Compound	System	Theory	Remark	Adsorption energy prior to reaction, negative for binding [eV]	ΔE_rxn from the separated reactants to the separated products [eV]	Best-site reaction energy including product desorption, from separated reactants to separated products (best of the sites found) [eV]	Reaction energy excluding product desorption (separated reactants to adsorbed products) [eV]	Desorption energy of the gaseous product [eV]
H-terminated Si(100)-(2×1) with one H per dimer atom	reaction Si-H* + Ni(iPr-amd)2 → Si-Ni(iPr-amd)* + HiPr-amd (ligand exchange on a hydrogen-ended surface; iPr-amd = N,N'-diisopropylacetamidinato), slab model with a 1.18 nm² lateral cell	rev-vdW-DF2//r²SCAN+rVV10	not checked against measurements	-1.62	-1.07	-1.21	-1.31	0.24